Calculated properties

Compound	Space group	System	Theory	Remark	Result
shorted thin-film capacitor of wurtzite-structured GaN(0001) with N-terminated HfN(111) as top and bottom electrodes	-	8 cation planes thick, rock-salt HfN strained to fit the film, abrupt single-domain model	r2SCAN+rVV10	this method missed its lab check; an electrode reconstructed; sensitive to the k-mesh; a band edge is near the Fermi level in r2SCAN+rVV10, so carriers may spill into the film; electrons in the film probably pin an interface's barrier; includes any change in the interface's bonding	switching-induced shift of the electron injection barrier (P away from minus toward the electrode) -0.38 eV
amorphous oxide with a metal composition of In:Ga:Zn = 2:1:1	-	O atom (of those within 4 Å) whose 1s level changes most at an O vacancy holding one H (charge +1)	LAK ΔSCF on r2SCAN geometries	not checked against measurements; a learned potential made the glass; some sites include a lasting rearrangement of the glass	dispersion (1 s.d.) of oxygen 1s core-level shifts among 24 sites 0.38 eV
amorphous oxide of In and Zn in the atomic ratio 1:2	-	O atom (bonded to 4 Zn; 3.85 Å from the defect) at interstitial H (charge -1; as a hydroxyl; nearest metals Zn at 2.2 Å, Zn at 2.4 Å, Zn at 2.5 Å, Zn at 2.5 Å and Zn at 2.6 Å)	HSE06 on r2SCAN geometries	such values missed their lab check; a learned potential made the glass; it may ionize in a larger cell; metals trap two of the electrons, and in HSE06 such forms are almost never as stable as charge +1; includes a lasting rearrangement of the glass	C_Q (e²qQ/h) of ¹⁷O 1.77 MHz
HF-modified (5.2 nm⁻²) reconstructed a-InGaZnO4 surface with OH	-	recoil ejection of ZnF from the surface, kick along the outward normal to the group ZnF as a whole with ligands that it shared with its neighbours, which has 3 Zn-O, 1 Zn-F and 1 F-Zn bonds to the surface and whose Zn lies 3.80 Å below the highest atom, 1.16 nm² cell at 0 K	r2SCAN meta-GGA	a learned potential made the glass	mean Bader charge on the bonded F neighbors before the kick -0.79 e; mean Bader charge on the bonded O neighbors before the kick -1.27 e; mean Bader charge on the bonded Zn neighbors before the kick 1.40 e
cubic MgO (magnesium oxide)	Fm-3m	B_{Mg}–V_{O} pair, charge +2, spin 1/2, about Cs symmetry, nucleus: Mg with 5 O at 2.03 to 2.21 Å, 3.05 Å from the atom with the most spin, mean of 2 alike	PBEsol on HSE06 geometries	-	²⁵Mg quadrupolar coupling constant C_Q -6.29 MHz; ∫(ρ↑ − ρ↓) dV over the atom's Voronoi cell 0.140 electrons
surface step Al(CH3)3* + ZrF4* → Al(CH3)3F* + ZrF3* at the Al-terminated (110) facet of D0_23-type ZrAl3	-	-	optB88-vdW//rev-vdW-DF2	this method puts whole depositions too far uphill	ΔE of reaction with adsorbates at infinite separation 0.87 eV
amorphous oxide with a metal composition of In:Ga:Zn = 3:1:1	-	O atom (neighbours In at 2.04 Å (which has 4 O), In at 2.12 Å (5 O), In at 2.15 Å (5 O); 2.58 Å from the defect) at an O vacancy (charge +2; the missing O was bonded to 3 In; nearest metals In at 2.4 Å, In at 2.5 Å, In at 3.0 Å, Zn at 3.1 Å and In at 3.2 Å)	LAK on r2SCAN geometries	such values missed their lab check; a learned potential made the glass	C_Q (e²qQ/h) of ¹⁷O 5.05 MHz; asymmetry η_Q of the quadrupole coupling tensor 0.19
Hf-site Si near the a-HfO2/a-InGaZn4O7 interface	-	2.5 Å into the amorphous HfO2 from interface 1, at a site bonded to 7 O	r2SCAN meta-GGA	one site in one model; includes a wider rearrangement of the stack; involves a charge at which the stack's own anions bond to each other; not converged with the cell's size; the same calculation in HSE06 missed its lab check	(+2/0) charge transition level above the VBM of amorphous InGaZn4O7 0.63 eV
fragmentation of surface-bound Ru(acac)(CO)2 into Ru(CO)2 and acac adsorbates on ruthenium (10-15)	-	acac: acetylacetonate	harmonic transition-state theory on r2SCAN+rVV10//rev-vdW-DF2	the same calculation in rev-vdW-DF2 missed its lab check on barriers; the barrier may be too low, as DFT didn't follow the whole path	log10 k_fwd (s⁻¹) at 200 °C 8.4; log10 k_fwd (s⁻¹) at 300 °C 9.2; log10 k_fwd (s⁻¹) at 400 °C 9.7; log10 of the backward rate constant in site⁻¹ s⁻¹ at 300 °C and unit coverages 4.7
CoSi2	Fm-3m	randomly placed Ar atoms on Co sites, 2.9 per 100 lattice sites, or 9% of the Co sites, atoms at rest, averaged over directions	PBEsol + Kubo-Greenwood	many defects may have changed form on relaxing	residual resistivity ρ_0 89.4 micro-ohm cm; residual resistivity per unit defect concentration 31 μΩ cm per % of sites
monoclinic (P21/c) ZrO2 with Sc on 6.25% of the cation sites and W on 3.12% of the cation sites	-	stress-free, one quasi-random Zr29Sc2WO64 cell	HSE06 hybrid DFT	not checked against measurements	shortest axis of the pseudocubic unit cell 5.140 Å; intermediate pseudocubic lattice parameter 5.185 Å; pseudocubic long-axis length 5.319 Å
[TiO(H2O)5]²⁺ + C6H6O3 = [Ti(C6H5O3)(OH)(H2O)3]²⁺ + 2 H2O (aqueous)	-	ligand, in any protonation state: maltolate	ωB97M-V/SMD//B3LYP-D4 with 12 explicit outer waters	not checked against measurements, and ωB97M-V/SMD's mean absolute error on binding constants is 2.5 log units	logarithm of the equilibrium constant (log_10 K) at 25 °C 5.8; standard-state reaction Gibbs free energy (25 °C) -33.3 kJ/mol